Calculated properties

r²SCAN run on In2BiSbS6 (No. 31) finished: theoretical energy band gap = 1.77 eV
PET-MAD-S 1.6+D3(BJ) (machine-learned potential) run on cesium lead fluoride (CsPb2F5) (No. 139), uniaxial [100] strain of +1.6%, laterally clamped finished: strain energy = 1.348 meV atom⁻¹, σ (uniaxial, tension positive) = 1.407 GPa
r²SCAN run on Ba5SrB2P2O6 (P-6m2) finished: E_form = -2.51 eV/atom
PBEsol run on cadmium zinc telluride (Cd3Zn2Te5) (No. 119) finished: mh* (harmonic average over directions) = 0.153 m₀, Voigt–Reuss–Hill shear modulus = 16.95 GPa, E_Hill = 45.17 GPa, elastic stiffness coefficient c11 = 71.61 GPa, elastic stiffness coefficient c12 = 24.38 GPa
PET-OMat-S (machine-learned potential) run on TaSi4C5 (No. 8) finished: compression modulus = 156 GPa
HSE06 run on AlIn3N4 (Pm-3m) finished: theoretical min. direct gap = 2.713 eV
r²SCAN run on Ti5Pd intermetallic (No. 65), uniaxially strained by +2% along [100] (remark: without LO-TO splitting) finished: highest Γ-point phonon frequency = 267 cm^-1
SCAN+rVV10 run on TiIrRhIn intermetallic (No. 119), +1% equibiaxial strain in (001), other strain components zero finished: electronic density of states near the Fermi level (within about 0.2 eV) = 0.274 states/eV per atom, average band velocity magnitude at EF = 6.707 10⁵ m/s, strain energy = 3.687 meV atom⁻¹, ⟨σ∥⟩ (tension positive) = 4.657 GPa
PBEsol run on Fe2As2O7 (No. 12) finished: electronic density of states near the Fermi level (within about 0.4 eV) = 0.489 states/eV per atom, degree of spin polarisation around EF = -96.53 %, Voigt–Reuss–Hill shear modulus = 34.72 GPa, E_Hill = 95.86 GPa, largest single-site spin moment (m_max) = 3.529 μB, polycrystalline Poisson's ratio ν (Hill average) = 0.380
SevenNet-l3i5 (machine-learned potential) run on magnesium gadolinium platinum germanide (MgGdPtGe2) (No. 119) finished: volume = 19.3 Å³/atom
N12 run on strontium aluminum silicide (SrAlSi) (No. 129) finished: volume = 22.4 Å³/atom
PBEsol run on AgIn2NiBiSb (No. 5), at p = 2 GPa finished: electronic density of states near the Fermi level (within about 0.2 eV) = 0.464 states/eV per atom